Task: estimate the HSE06 ΔSCF on r2SCAN+rVV10 geometries result for a C atom (in a molecule with no bond to the surface; bonded to 3 H and C; C-C 1.52 Å) of intact adsorbed (2,4-dimethylpentadienyl)(ethylcyclopentadienyl)ruthenium on amorphous SiO2 with 4.1 OH groups/nm² (coverage 0.69 per nm²) (remark: not checked against measurements; one small patch, and a learned potential made the glass; the surface is metastable, as it has a lower form).
Answer: core-level C 1s binding-energy shift (relative to C bonded to 3 H and C in gaseous Ru(EtCp)(dmpd), 1.52 Å from its heavy neighbour) -0.39 eV

Q: What does HSE06 ΔSCF on r2SCAN+rVV10 geometries give for a C atom (in C2H5; bonded to 2 H and C, and to Al of the surface) of reacted ZnEt2 (split into C2H5Zn (on O) and C2H5 (on Al)) on amorphous Al2O3 with 7.2 OH per nm² (coverage 0.45 per nm²) (remark: not checked against measurements; one small patch, and a learned potential made the glass; the surface is metastable, as it has a lower form; other products may be lower)?
A: The core-level C 1s binding-energy shift (relative to C bonded to 2 H, C and Zn in gaseous ZnEt2) is -1.36 eV.